WSSe, isolated sheet, ΔL/L<sub>0</sub> = +3% along the in-plane direction orthogonal to a shortest lattice vector, other dimensions clamped by DFT (PBEsol) (remark: without LO-TO splitting) -> maximum zone-center phonon frequency (no LO-TO splitting) 404 1/cm
WP (P-6m2, #187), +3% (0001) biaxial strain by DFT (PBE) (remark: without LO-TO splitting) -> maximum zone-center phonon frequency (no LO-TO splitting) 382 1/cm
In3Ga4AlAs8 (Pm) by PET-OMat-S (machine-learned potential) -> Voigt–Reuss–Hill shear modulus 32.10 GPa, Hill Young's modulus E<sub>H</sub> 80.61 GPa, Voigt-Reuss-Hill Poisson ratio ν<sub>VRH</sub> 0.256, Vickers hardness (empirical model) 4.848 GPa, isotropic aggregate V<sub>P</sub> 4.416 km s⁻¹, transverse wave speed c<sub>T</sub> in a polycrystalline solid 2.531 km s⁻¹
CoMnLa (Imma, #74), +3% (001) biaxial strain by DFT (PBEsol) -> calculated E<sub>g</sub> 0.00 eV